Calculated properties

Within HSE, oxygen interstitial defect in a-Ga-Zn-O, Ga/Zn = 5/1 (site hosting a peroxo group at defect charge 0, each O bound to two Ga (1.94, 2.03 Å for one and 1.91, 2.08 Å for the other), Fermi level at the bottom of the conduction band, with respect to 1/2 O$_2$) (remark: a learned potential made the glass; not checked against measurements, and a related check on crystals missed; one site in one model) is found to have an E^f (q = 0) of 1.22 eV and an E^f (q = -2) of -2.41 eV.
Within r²SCAN, interstitial H in amorphous In-Ga-Zn oxide (In:Ga:Zn = 5:1:3) (mean over sites, Fermi level at the conduction band minimum, against ½H2) (remark: a learned potential made the glass; not checked against measurements) is found to have an E^f (q = +1) of -1.18 eV and a formation energy E$_f$ of the -1 charge state (-1 state restricted to the hydride) of 1.54 eV.